DFT results

## Mg<sub>2</sub>NbAg<sub>3</sub> [#123], lattice fixed to that of Mg<sub>2</sub>NbPd<sub>3</sub>
PBEsol+DMFT results
largest lasting moment of a d shell in the paramagnet: 0.149 μB
largest instantaneous moment of a d shell: 1.800 μB
mass enhancement of the quasiparticles: 1.095

## NbWRhCu [#25]
PET-OMat-S (machine-learned potential) results
volume: 15.0 Å³/atom

## MgY2O4 [Imma]
r2SCAN+D3(BJ)-ATM results
mean electron mass: 0.45 m_e

## Ti<sub>2</sub>MoAlN<sub>2</sub> [#44]
PET-MAD-S 1.6 (machine-learned potential) results
shear modulus (Hill average): 98.63 GPa
Young's modulus (Hill average): 254.6 GPa
Poisson's ratio (Hill average): 0.291
longitudinal speed of sound in a polycrystal: 7.650 km/s
transverse speed of sound in a polycrystal: 4.156 km/s
elastic Debye temperature: 603.7 K

## CdPtSn [F-43m]
HSE results
remark: doubtful: it includes the strain energy of another functional's geometry
energy of formation: -0.49 eV/atom

## CuAlSnTe<sub>4</sub> [#82]
DFT-LDA results
energy of formation: -0.23 eV/atom

## Ti<sub>2</sub>RhPtGa<sub>2</sub> [#187], ε<sub>biax</sub> = +0.8% in the (0001) plane
r²SCAN results
remark: without LO-TO splitting
top optical phonon: 302 cm-1

## Sn<sub>6</sub>Se<sub>2</sub>Te<sub>3</sub>S [#5]
r²SCAN results
remark: doubtful: the cells may differ in a second way, such as a distortion that only some of them made, so their differences needn't come from the stated change
highest zone-centre vibration of the computed cell: 192.6 cm⁻¹

## WO<sub>2</sub>Cl<sub>2</sub> (tungsten dioxydichloride) [#26], ε<sub>biax</sub> = -1% in the (100) plane
r2SCAN+rVV10 results
energy relative to the unstrained cell: 2.387 meV/atom
mean in-plane stress, positive in tension: -1.702 GPa

## K<sub>2</sub>SrPb<sub>2</sub>Se<sub>4</sub> [#12]
HSE results
computed band gap: 1.65 eV

## Mo6N [P-31m]
HSE results
computed band gap: 0.00 eV

## Ba<sub>2</sub>SrCaO<sub>8</sub> [#71]
GGA-PBEsol results
highest zone-centre vibration of the computed cell: 931.4 cm⁻¹

## SrPtNi [#74]
DFT-LDA results
remark: doubtful: it includes the strain energy of another functional's geometry
energy of formation: -0.50 eV/atom

## BaSrF<sub>4</sub> [#123]
MS1 results
energy of formation: -3.95 eV/atom

## NaAl<sub>2</sub>BiO<sub>6</sub> [#146]
r2SCAN+D3(BJ)-ATM results
remark: doubtful
hole mass (harmonic mean over directions): 2.913 m_e

## ScGaTe<sub>3</sub> [#36]
DFT-LDA results
remark: doubtful: the gap is so narrow that the bands may be crossed or inverted
computed smallest direct gap: 0.120 eV

## CaMnRhP<sub>2</sub> [#119], -1% [100] uniaxial strain
HSE results
lowest optical phonon at the zone centre (negative if imaginary): 181.7 cm⁻¹

## Cd<sub>4</sub>HgS<sub>4</sub>Te [#44], +2% biaxial strain in (001), no Poisson relaxation
HSE results
remark: without LO-TO splitting
top optical phonon: 261 cm-1

## SrIn<sub>2</sub>I<sub>4</sub> [#12], pressurized to 2 GPa
DD-r2SCANH+SOC results
computed band gap: 3.07 eV

## HfNiGe [P63mc]
r²SCAN results
density of states within about 0.2 eV of the Fermi level: 0.227 states/eV per atom
Drude plasma energy (mean over directions): 1.729 eV
Drude plasma energy (in the basal plane): 1.937 eV
Drude plasma energy (along c): 1.211 eV
resistivity times mean free path, ρλ (mean over directions): 60.19 10⁻¹⁶ Ω m²
resistivity times mean free path, ρλ (in the basal plane): 55.50 10⁻¹⁶ Ω m²

## AgAuSn [F-43m]
SevenNet-0 (machine-learned potential) results
lowest optical phonon at the zone centre (negative if imaginary): 83.21 cm⁻¹

## Ag2CaSnCl6 [R3]
PET-MAD-S 1.6 (machine-learned potential) results
energy of formation: -1.40 eV/atom

## Ga<sub>5</sub>P<sub>3</sub>As<sub>2</sub> [#8], pressurized to 2 GPa
r²SCAN results
lowest optical phonon at the zone centre (negative if imaginary): 76.01 cm⁻¹

## Ba<sub>2</sub>SrPbPt<sub>2</sub>O<sub>6</sub> [#8], ε<sub>biax</sub> = -1.6% in the (010) plane
HSE results
computed band gap: 1.75 eV